Calculated properties

| crystal | case | functional | remark | result |
|---|---|---|---|---|
| AlH(CH3)2 adsorbed on Al/Sc-terminated Al3Sc(111) precovered with 2.5 Me-amd per nm² | 2.03 nm² cell, Me-amd: N,N'-dimethylacetamidinate | rev-vdW-DF2 | - | shortest Al-Al bond length at the adsorbate/surface interface 2.73 Å; d(Al_ads–Sc_surf), shortest 2.94 Å; d(C_ads–Sc_surf), shortest 2.81 Å; d(H_ads–Al_surf), shortest 1.78 Å; longest Al–C bond in the adsorbed species 2.01 Å; d(Al–H) in the adsorbate 1.78 Å |
| Al(Me-amd)(CH3)2 adsorbate on Al-terminated NiAl(100) | Me-amd: N,N'-dimethylacetamidinate | rev-vdW-DF2 | some starts fell apart, so it may be short-lived | shortest Al-Al bond length at the adsorbate/surface interface 2.54 Å; d(C_ads–Al_surf), shortest 2.10 Å; d(N_ads–Al_surf), shortest 2.00 Å; longest Al–C bond in the adsorbed species 2.35 Å; d(Al–N) in the adsorbate 2.02 Å; longest C–N bond in the adsorbed species 1.54 Å |
| AlCpCl adsorbed on Al-terminated Ni2Al3(10-11) | - | rev-vdW-DF2 | - | shortest Al-Al bond length at the adsorbate/surface interface 2.62 Å; d(C_ads–Al_surf), shortest 2.06 Å; d(Cl_ads–Al_surf), shortest 2.39 Å; d(Al–C) in the adsorbate 1.98 Å; longest carbon-carbon bond length in the adsorbate 1.56 Å; d(Al–Cl) in the adsorbate 2.38 Å |
| Al(CH3)2 adsorbed on Al-terminated RuAl(100) precovered with 2.5 Me-amd per nm² | 1.61 nm² cell, Me-amd: N,N'-dimethylacetamidinate | rev-vdW-DF2 | - | shortest Al-Al bond length at the adsorbate/surface interface 2.54 Å; d(Al_ads–Ru_surf), shortest 2.60 Å; d(C_ads–Al_surf), shortest 2.27 Å; longest Al–C bond in the adsorbed species 2.14 Å; longest C–H bond in the adsorbed species 1.11 Å |